[HSE06 hybrid DFT] ferroelectric orthorhombic HfO2, scandium dopant on a hafnium site, charge 0, spin 1/2, about C1 symmetry, nucleus: Hf with 7 O at 2.03 to 2.24 Å, 2.24 Å from the atom with the most spin (remark: a lower, rearranged state exists; the electron may be partly the host's own; the isotropic part lacks core polarization): hafnium-177 hyperfine interaction tensor eigenvalue closest to zero = -14.8 MHz, intermediate-magnitude principal value of the ¹⁷⁷Hf hyperfine tensor = -15.6 MHz, ¹⁷⁷Hf A-tensor eigenvalue of largest magnitude = -15.9 MHz